{"compound": "reaction Pt(CH3)2(CO)2* → Pt(CH3)2(CO)* + CO* on Si-terminated PtSi(011) (axes b < a < c) precovered with 5.7 Cl per nm²", "system": "1.58 nm² cell", "method": "rev-vdW-DF2", "Pt-C bond length in the transition state (breaking bond) [Å]": 2.49, "absolute value of the transition-state imaginary frequency, frozen slab [cm⁻¹]": 50, "net Bader charge of the adsorbate at the transition state [e]": -0.03, "zero-point vibrational energy correction to the forward reaction barrier [eV]": -0.06}